DFT results

| compound | symmetry | case | method | remark | result | measured |
|---|---|---|---|---|---|---|
| MoSiAs | No. 129 | same cell size and shape as NbSiAs | r²SCAN | without LO-TO splitting | highest phonon wavenumber at q = 0 (without LO–TO splitting) 421 1/cm | - |
| TaTi2C3 | Immm | - | GGA-PBEsol | - | calculated bandgap 0.00 eV | - |
| ReO3-type tungsten trioxide | - | - | GGA-PBEsol | - | formation enthalpy -2.24 eV/atom | formation enthalpy -843 kJ/mol (ReO3 type) |
| FeAsI | No. 31 | - | SevenNet-0 (machine-learned potential) | - | lowest optical phonon frequency at Γ (imaginary shown as negative) 86.04 1/cm | - |
| zirconium vanadium selenide (ZrVSe4) | No. 7 | biaxially strained by +1.6% in the (001) plane | PW91 | - | DOS near EF (about ±0.4 eV) 0.376 states/eV per atom; spin polarization near the Fermi level 72.70 %; highest spin moment of any atom 1.264 μ_B | - |
| Co-Ag compound Co3Ag | No. 187 | - | GGA-PBE | - | DOS near EF (about ±0.2 eV) 0.946 states/eV per atom; average electron speed at the Fermi level 2.914 10⁵ m/s; spin polarization near the Fermi level -65.63 %; highest spin moment of any atom 1.693 μ_B | - |
| ordered SnS0.5Se0.5 | No. 166 | biaxially strained by -2% in the (10-10) plane | GGA-PBE | - | ΔE vs. the undeformed cell 5.660 meV per atom; avg. in-plane stress (+ = tension) -1.613 GPa | - |
| PbFeO2 | P4/mmm | - | revPBE | doubtful: it includes the strain energy of another functional's geometry | formation enthalpy -0.84 eV/atom | - |
| ZnTiCSe | No. 160 | - | SevenNet-l3i5 (machine-learned potential) | - | formation enthalpy 0.02 eV/atom | - |
| ordered K0.8Na0.2Cl | No. 166 | biaxially strained by +2.4% in the (0001) plane | PW91 | - | calculated smallest valence-to-conduction band gap at the same k-point 4.832 eV | - |
| B2 nickel monoaluminide | - | under uniaxial strain of +3.6% in the [001] direction | r²SCAN | doubtful | ΔE vs. the undeformed cell 6.733 meV per atom | - |
| barium silver titanium selenide (BaAg2TiSe4) | No. 23 | biaxially strained by -1% in the (010) plane | GGA-PBE | - | atomic volume 28.1 A^3/atom | - |
| BaNCTeCl | No. 11 | biaxially strained by -2.4% in the (100) plane | HSE06@PBE | - | calculated smallest valence-to-conduction band gap at the same k-point 3.332 eV | - |
| indium gold oxide (InAu7O4) | No. 12 | - | r2SCANh | - | calculated bandgap 1.11 eV | - |
| hafnium tungsten aluminum carbide (Hf3W3Al2C4) | No. 164 | - | GGA-PBE | - | lowest optical phonon frequency at Γ (imaginary shown as negative) 46.79 1/cm | - |
| ordered NaTa0.5Nb0.5O3 | No. 148 | - | GGA-PBE | doubtful: it includes the strain energy of another functional's geometry | formation enthalpy -2.61 eV/atom | - |
| ordered Hg0.5Zn0.5Se0.25Te0.75 | No. 160 | - | PET-OMAD-S (machine-learned potential) | - | lowest optical phonon frequency at Γ (imaginary shown as negative) 18.36 1/cm | - |
| Pd-Ag-Sn compound PdAg2Sn | No. 225 | same cell size and shape as PdNi2Sn | RPBE | - | calculated bandgap 0.00 eV | - |
| Pd-Co-Ni compound PdCoNi | No. 187 | - | GGA-PBE | - | DOS near EF (about ±0.2 eV) 1.300 states/eV per atom; average electron speed at the Fermi level 2.123 10⁵ m/s; spin polarization near the Fermi level -78.64 %; highest spin moment of any atom 1.949 μ_B | - |
| Au-Ag-Sn compound Au4Ag5Sn3 | No. 156 | - | vdW-DF-cx | - | formation enthalpy -0.07 eV/atom | - |
| Fe-Co-Ni compound Fe2Co2Ni | No. 160 | - | GGA-PBE | - | atomic volume 11.3 A^3/atom | - |
| Mg3S2Se | P-3m1 | +2% biaxial strain in the (11-20) plane, other dimensions held | LDA | without LO-TO splitting | highest phonon wavenumber at q = 0 (without LO–TO splitting) 358 1/cm | - |
| ordered CoCuIn0.5Al0.5 | No. 187 | - | GGA-PBE | - | magnetic moment per atom 0.32 μB per atom | - |
| Sn2SeTe | - | sheet, +1% biaxial strain in its plane | GLLB-SC | doubtful: the k-points may have missed a band edge, or a crossing of bands | direction-averaged hole mass mh (harmonic mean) 0.112 mₑ | - |